Simulation summary

Calculations on a neutral aluminum vacancy defect (10-fold site) in Al4CuIr2 (R-3m, no. 166) (49-atom simulation cell) with TASK yield an electronic density of states near the Fermi level (within about 0.4 eV) of 0.206 states/eV per atom.
Calculations on a substitutional manganese impurity at the iron site (next to 8 Fe and 4 Ge) in ordered Fe3Ge0.5Si0.5 (P4/mmm, no. 123) (1 in every 24 substituted) with DFT-r2SCAN yield an electronic density of states near the Fermi level (within about 0.4 eV) of 0.483 states/eV per atom, a spin polarisation of the electronic states near the Fermi level of -1.94 %, a total magnetic moment per cell of 60.93 Bohr magnetons and a maximum spin magnetic moment on a single atom of 3.095 Bohr magnetons.